{"compound": "Mo9O26", "space_group": "P2/c", "method": "r2SCAN+U", "bulk modulus B [GPa]": 99}
{"compound": "LaPdPt3B", "space_group": "P6/mmm", "method": "r²SCAN", "bulk modulus B [GPa]": 175}